Computed values

| crystal | symmetry | case | functional | remark | result |
|---|---|---|---|---|---|
| SrVO3 | Pm-3m, No. 221 | same cell size and shape as SrMoO3 | RPBE | - | density of states within about 0.2 eV of the Fermi level 0.384 states/eV per atom; spin polarisation near the Fermi level 73.65 %; largest spin moment on one atom 0.977 μB |
| Sn3C2Ge | I-4m2 | +1.5% uniaxial strain along [110] | RPBE | doubtful | density of states within about 0.2 eV of the Fermi level 0.113 states/eV per atom |
| CoNiSi4 | R-3m, No. 166 | - | DFT (LDA) | - | density of states within about 0.2 eV of the Fermi level 0.173 states/eV per atom |
| Pd3Bi2AlBr2 | I-4m2, No. 119 | - | vdW-DF-cx | - | density of states within about 0.2 eV of the Fermi level 0.319 states/eV per atom |
| CoRu | P3m1, No. 156 | - | DFT-PBEsol | - | density of states within about 0.2 eV of the Fermi level 1.325 states/eV per atom; spin polarisation near the Fermi level -12.41 %; largest spin moment on one atom 1.515 μB |
| HfLiGe | I4/mmm, No. 139 | - | vdW-DF2 | - | density of states within about 0.2 eV of the Fermi level 0.357 states/eV per atom |
| TiNbC2 | P4/mmm, No. 123 | - | DFT-PBE | - | density of states within about 0.2 eV of the Fermi level 0.326 states/eV per atom; mean Fermi velocity 6.173 10⁵ m/s; Drude plasma energy (mean over directions) 5.862 eV; Drude plasma energy (in the basal plane) 5.793 eV; Drude plasma energy (along c) 5.996 eV; resistivity times mean free path, ρλ (mean over directions) 9.633 10⁻¹⁶ Ω m² |
| HfSnSe2Te2 | - | nanosheet, in-plane uniaxial ε = +1%, ⊥ shortest lattice translation | DFT-PBEsol | - | density of states within about 0.2 eV of the Fermi level 0.262 states/eV per atom; energy relative to the unstrained cell 0.829 meV/atom; uniaxial stress, positive in tension 0.524 N/m |
| Ge2ScSbTe5 | R3m, No. 160 | - | DFT (LDA) | doubtful | density of states within about 0.2 eV of the Fermi level 0.133 states/eV per atom |
| MoPtTe4 | P-3m1 | - | DFT-PBEsol | doubtful | density of states within about 0.2 eV of the Fermi level 0.508 states/eV per atom |
| BiAlO3 | Pmm2 | at 12 GPa | revPBE+D3(BJ) | - | density of states within about 0.2 eV of the Fermi level 0.365 states/eV per atom |
| Fe2Co3Ni3 | P-4m2 | -1% biaxial strain in the (001) plane | DFT-PBE | - | density of states within about 0.2 eV of the Fermi level 0.797 states/eV per atom; spin polarisation near the Fermi level -58.03 %; largest spin moment on one atom 2.748 μB; energy relative to the unstrained cell 1.946 meV/atom; mean in-plane stress, positive in tension -2.559 GPa |